According to RPBE on r2SCAN geometries, Cr dissolved in zirconium boride (ZrB2) (P6/mmm) (rich limits set by the pure elements or spontaneous vacancies, ignoring other compounds) (remark: the same calculation in r2SCAN missed its lab check; may not be converged with the cell's size; this route is in doubt) has an activation energy for Zr-vacancy-mediated diffusion at equilibrium under Zr-rich conditions, referenced to the most stable site of 9.82 eV and an activation energy for Zr-vacancy-mediated diffusion at equilibrium under B-rich conditions, referenced to the most stable site of 6.83 eV.

At the optB86b-vdW on r2SCAN geometries level, dissolved W in ZrC (Fm-3m) (rich limits set by the pure elements or spontaneous vacancies, ignoring other compounds) (remark: the same calculation in r2SCAN missed its lab check; this route is in doubt) shows an activation energy for Zr-vacancy-mediated diffusion at equilibrium under Zr-rich conditions, referenced to the most stable site of 12.93 eV and an activation energy for Zr-vacancy-mediated diffusion at equilibrium under C-rich conditions, referenced to the most stable site of 11.74 eV.